Computed values

At the rev-vdW-DF2 level, Ca substituting for Mo in 2H-MoTe2 (P63/mmc) (1 in 8) shows a cell parameter a of 3.564 Å, a c-axis lattice parameter of 14.28 Å, an average distance from the dopant site to its 6 nearest neighbors of 2.971 Å and a relative change in mean atomic volume of 3.316 %.